Calculated properties

hexagonal La2O3 (P-3m1), Al on La's site next to Sr on La's site, charge -1, C1 but nearly Cs symmetry, atom: the defect's Al, with 4 O as neighbours / DFT (r2SCAN) / largest wavenumber from the one-atom partial Hessian (rest of the lattice frozen) 509 cm⁻¹ / single-atom vibrational frequency along the axis of intermediate stiffness with all other atoms frozen 497 cm⁻¹ / ν̃_E (softest axis, all other atoms fixed) 459 cm⁻¹
fluorinated α-Al₂O₃(11̄02) with 8.2 singly coordinated and 8.2 bridging F per nm², recoil ejection of AlF from the surface, outward-normal kick to the whole AlF group incl. shared ligands, 5 Al-O and 2 F-Al bonds to the surface, Al 3.19 Å below the highest atom, 1.22 nm² cell, 0 K, one trajectory, 21.16 eV recoil, departing fragment = kicked atoms plus ligands that stayed on them, minus any that broke away / r²SCAN molecular dynamics / sphere-projected magnetic moment of the leaving fragment at 59.94 fs 0.00 μB / sphere-projected magnetic moment of the leaving fragment at 72.04 fs 0.00 μB / sphere-projected magnetic moment of the leaving fragment at 87.09 fs 0.00 μB / sphere-projected magnetic moment of the leaving fragment at 105.87 fs 0.00 μB / sphere-projected magnetic moment of the leaving fragment at 122.83 fs 0.00 μB / sphere-projected magnetic moment of the leaving fragment at 140.15 fs 0.00 μB